Formula, Space group, Method, Result
scandium zinc carbide (Sc3ZnC), "R-3c, No. 167", r²SCAN, distance between the nearest scandium and carbon atoms 2.26 angstrom; distance between the nearest scandium and zinc atoms 2.83 angstrom
C6H12N2S4, "C2/m, No. 12", r2SCAN+rVV10, distance between the nearest carbon and hydrogen atoms 1.09 angstrom; distance between the nearest carbon and nitrogen atoms 1.29 angstrom; distance between the nearest carbon and sulfur atoms 1.74 angstrom
Mn-Sn compound MnSn2, "I4/mcm, No. 140", r²SCAN, smallest manganese–manganese separation d_min 2.79 angstrom; distance between the nearest manganese and tin atoms 2.87 angstrom
lithium copper nickel fluoride (Li2CuNiF6), "P2_1/c, No. 14", r2SCAN+U, distance between the nearest copper and fluorine atoms 1.88 angstrom; distance between the nearest lithium and fluorine atoms 1.89 angstrom; distance between the nearest nickel and fluorine atoms 1.99 angstrom
Na3YSb2Te6, "C2/m, No. 12", r2SCAN+rVV10, distance between the nearest antimony and tellurium atoms 3.07 angstrom; distance between the nearest yttrium and tellurium atoms 3.09 angstrom; distance between the nearest sodium and tellurium atoms 3.19 angstrom
MgSn(PO4)2, C2/m, r²SCAN, distance between the nearest phosphorus and oxygen atoms 1.48 angstrom; distance between the nearest magnesium and oxygen atoms 1.96 angstrom; distance between the nearest tin and oxygen atoms 2.01 angstrom
zinc nickel oxide (ZnNi2O4), "P1, No. 1", r2SCAN+U, distance between the nearest nickel and oxygen atoms 1.87 angstrom; distance between the nearest zinc and oxygen atoms 1.94 angstrom
Ba-Ca-Ag-Bi compound Ba2CaAg3Bi4, "P-4m2, No. 115", r2SCAN+rVV10, distance between the nearest silver and bismuth atoms 2.81 angstrom; distance between the nearest calcium and bismuth atoms 3.08 angstrom; distance between the nearest barium and silver atoms 3.75 angstrom
Sr-Rh-Ag compound Sr4RhAg3, "Pmm2, No. 25", r²SCAN, distance between the nearest rhodium and silver atoms 2.79 angstrom; smallest silver–silver separation d_min 2.81 angstrom; distance between the nearest strontium and rhodium atoms 3.12 angstrom; distance between the nearest strontium and silver atoms 3.20 angstrom
lithium magnesium titanium oxide (Li2MgTi9O20), "Pm, No. 6", r²SCAN, distance between the nearest titanium and oxygen atoms 1.76 angstrom; distance between the nearest lithium and oxygen atoms 1.93 angstrom; distance between the nearest magnesium and oxygen atoms 1.99 angstrom
Ca-Ag-Sn compound Ca2AgSn3, "Cm, No. 8", r²SCAN, distance between the nearest silver and tin atoms 2.79 angstrom; distance between the nearest calcium and tin atoms 3.30 angstrom
BaAg2SeS, "I4cm, No. 108", r2SCAN+rVV10, distance between the nearest silver and sulfur atoms 2.52 angstrom; distance between the nearest silver and selenium atoms 2.72 angstrom; distance between the nearest barium and sulfur atoms 3.04 angstrom
RuOF2, "Pca2_1, No. 29", r2SCAN+rVV10, distance between the nearest ruthenium and fluorine atoms 1.83 angstrom; distance between the nearest ruthenium and oxygen atoms 1.93 angstrom
Pr(HF)(BF4)2F, "P2_1/m, No. 11", r²SCAN, distance between the nearest hydrogen and fluorine atoms 0.96 angstrom; distance between the nearest boron and fluorine atoms 1.36 angstrom; distance between the nearest praseodymium and fluorine atoms 2.27 angstrom
dysprosium molybdenum boride (DyMoB4), "Pbam, No. 55", r²SCAN, smallest boron–boron separation d_min 1.76 angstrom; distance between the nearest molybdenum and boron atoms 2.36 angstrom; distance between the nearest dysprosium and boron atoms 2.67 angstrom
CrSnO4, P21/c, r2SCAN+U, distance between the nearest chromium and oxygen atoms 1.90 angstrom; distance between the nearest tin and oxygen atoms 2.02 angstrom